DFT results

| formula | symmetry | theory | remark | ΔE relative to P-6m2 [meV per atom] |
|---|---|---|---|---|
| HfZrN2 | R-3m | revTPSS | doubtful: it includes the strain energy of another functional's geometry | -44.66 |